MACE-MPA-0 (machine-learned potential) run on minium (lead tetroxide), As_{O} (site 2 of 2), site fraction 1/16 finished: substitution energy = 3.2 eV
DFT (LDA) run on calcium tungsten oxide (CaWO4) (#15), Ta_{W}, site fraction 1/4 finished: calculated widest gap near the Fermi level = 3.895 eV, calculated gap between filled and empty levels = 0.000 eV
r2SCAN+SOC run on Hf8C2N3 (C2/m) finished: density of states within about 0.4 eV of the Fermi level = 0.403 states/eV per atom
DFT-PBEsol run on SrPt3Al2 (#191), In_{Al}, site fraction 1/12 finished: density of states within about 0.4 eV of the Fermi level = 0.308 states/eV per atom
DFT-PBEsol run on VW2GeSi5 (Fmm2) finished: bulk modulus = 209 GPa
PET-OMAD-S (machine-learned potential) run on Hg2ZnTe3 (11-20) (#156), 9.0 Å thick layer finished: surface energy = 0.2 J/m²
r2SCAN+D3(BJ) run on Ba2In7Al (#115), neutral H_{i}, supercell of 40 atoms finished: density of states within about 0.4 eV of the Fermi level = 0.249 states/eV per atom
DFT (LDA) run on Ag4In (R-3m), (10-11) surface, 7.7 Å film finished: work function = 4.4 eV
HSEsol run on MgAgBi (110) (#216), 11.7 Å thick layer finished: calculated band gap = 0.0 eV
AK13 run on CsRb3Ca2H8 (#38) finished: hole mass (harmonic mean over directions) = 3.289 m_e
r2SCAN+SOC run on Zr5Te4 (#87), Mg_{Zr} (7-fold site), site fraction 1/15 (remark: doubtful: it includes the strain energy of another functional's geometry) finished: substitution energy = 1.1 eV
DFT-PBEsol run on dichromium boride (Cr2B), (010)-cut slab, ca. 7 Å thick, outermost chromium exchanged for manganese (remark: doubtful) finished: mean distance to the nearest neighbour = 2.065 Å, height between the outermost atoms = 6.400 Å, distance from a replaced site to the nearest atom of the rest of the film = 2.174 Å
DFT (r2SCAN) run on BaLa2RuO6 (#148), neutral Ba_{La}, supercell of 40 atoms finished: mean outward shift of the defect site's first shell of neighbours = 0.129 Å, largest shift of a host atom = 0.228 Å
hybrid DFT (HSE06) run on AcTlSe2 (R-3m), (11-20) surface, 4.5 Å film finished: electron affinity = 2.2 eV
BEEF-vdW run on W2MoN3 (#5), neutral Vac_{N}, supercell of 36 atoms finished: density of states within about 0.4 eV of the Fermi level = 0.502 states/eV per atom
hybrid DFT (HSE06) run on PbSnS2 (#166), Al_{Sn}, site fraction 1/7 finished: calculated widest gap near the Fermi level = 0.742 eV, calculated gap between filled and empty levels = 0.000 eV [experimental value: undoped PbSnS2 (Pnma): optical gap = 1.05 eV]